DFT results

When a neutral N vacancy (next to 4 Ti) in HfTi2N4 [Cmcm] (42-atom cell) is calculated with PBEsol, the density of states within about 0.4 eV of the Fermi level is 0.109 states/eV per atom.
When Asᵢ⁰ in CuIr₄La₂As₃ [P4̄m2, #115] (30-atom cell) is calculated with r²SCAN+D3(BJ), the density of states within about 0.4 eV of the Fermi level is 0.499 states/eV per atom.
When Pd₄HfSc₃ [R3̄m, #166] is calculated with r2SCAN, the density of states within about 0.4 eV of the Fermi level is 0.699 states/eV per atom.
When Bi₂Ni₃Se₂ [I2₁3, #199] is calculated with r2SCAN, the density of states within about 0.4 eV of the Fermi level is 0.321 states/eV per atom.
When P_B in dicobalt boride [I4/mcm, #140] (1 in 8) is calculated with PBEsol, the density of states within about 0.4 eV of the Fermi level is 1.076 states/eV per atom, the spin polarisation near the Fermi level is -44.82 %, the net spin moment of the cell is 13.23 μB and the largest spin moment on one atom is 0.938 μB.
When HfIrCoAl [I-4m2] is calculated with r²SCAN+rVV10, the density of states within about 0.4 eV of the Fermi level is 0.245 states/eV per atom, the spin polarisation near the Fermi level is 93.82 % and the largest spin moment on one atom is 1.288 μB.
We ran PBEsol on CoFe₁₅ [Pm3̄m, #221] and found that its density of states within about 0.4 eV of the Fermi level is 0.904 states/eV per atom, its spin polarisation near the Fermi level is 29.04 % and its largest spin moment on one atom is 2.268 μB.
When Al_In (3-fold site) in In₃Se₄ [R3̄m, #166] (1 in 12) is calculated with LDA, the density of states within about 0.4 eV of the Fermi level is 0.177 states/eV per atom.
We ran HSE12 on Ga_Zn (11-fold site) in Zn₄AuIr₂ [Cmmm, #65] (1 in 16) and found that its density of states within about 0.4 eV of the Fermi level is 0.187 states/eV per atom.
We ran r²SCAN+rVV10 on W_Co in CsCl-type cobalt monosilicide (12.5% W) and found that its density of states within about 0.4 eV of the Fermi level is 0.303 states/eV per atom, its spin polarisation near the Fermi level is 4.86 %, its net spin moment of the cell is 5.121 μB and its largest spin moment on one atom is 0.972 μB.
We ran HISS on AlLuSi [Cmcm, #63] and found that its density of states within about 0.4 eV of the Fermi level is 0.227 states/eV per atom.
When Mo₅Ge₃C [P6₃/mcm, #193] is calculated with LDA, the density of states within about 0.4 eV of the Fermi level is 0.728 states/eV per atom.
We ran AM05 on a neutral Si-on-Ni antisite in Nb2Ni3Si [R-3m] (24-atom cell) and found that its density of states within about 0.4 eV of the Fermi level is 1.069 states/eV per atom.
We ran HSE06 on PuCo2Si2 [Fmmm] and found that its density of states within about 0.4 eV of the Fermi level is 0.264 states/eV per atom and its largest spin moment on one atom is 4.707 μB.
When LaPd2O4 [I41/a] is calculated with MS-B86bl, the density of states within about 0.4 eV of the Fermi level is 0.508 states/eV per atom.
When AgPd₅Si [P4/mmm, #123] is calculated with MS1, the density of states within about 0.4 eV of the Fermi level is 0.585 states/eV per atom.